[PET-OMAD-S (machine-learned potential)] CdHg₃S₄ (Pc): relative energy vs. I-42m ordering = -0.405 meV atom⁻¹
[DFT-r2SCAN] CaGeTe₂ (P4/mmm): computed smallest valence-to-conduction band gap at the same k-point = 0.785 eV
[DFT-PBEsol] ScZrCoZn (P4mm): total magnetic moment per atom = 0.1 Bohr magnetons per atom
[MACE-MPA-0 (machine-learned potential)] Ta₄RhIn (I422): formation enthalpy = 0.1 eV atom⁻¹
[DFT-r2SCAN] Al₃S₂ (R-3m), cell parameters taken from Al₃Se₂: DOS within ~0.2 eV of EF = 0.189 states/eV per atom, elastic constant C11 = 71.96 GPa, elastic constant C12 = 19.48 GPa, elastic constant C13 = 24.30 GPa, elastic constant C33 = -33.39 GPa, elastic constant C44 = 28.87 GPa
[PET-OMat-S (machine-learned potential)] Mg3MnO4 (Pmmm), -1.6% biaxial strain in the (010) plane: cell volume per atom = 10 Å^3/atom
[DFT-HSE06] Fr₃RbAu₄ (Pmmm): me* = 0.24 m₀
[DFT-r2SCAN] CuInSn₂O₆ (R3), uniaxial strain ∥ [11-20]: +2%, transverse dimensions constant: strain energy Es = 3.938 meV atom⁻¹, longitudinal stress in uniaxial tension (+) or compression (−) = 5.470 GPa
[WC] Y2Ga4AlInN8 (Amm2) (remark: doubtful: it includes the strain energy of another functional's geometry): formation enthalpy = -0.9 eV atom⁻¹
[OFR2] Ca₂TiS₂Se₂ (I4/mmm), cell parameters taken from Ca₂HfS₂Se₂: computed band gap = 0.0 eV
[WC] CdScSbS (R3m) (remark: doubtful: it includes the strain energy of another functional's geometry): formation enthalpy = -0.6 eV atom⁻¹
[DSH] carbon dioxide (R-3c), at a pressure of 1 GPa: computed band gap = 12.1 eV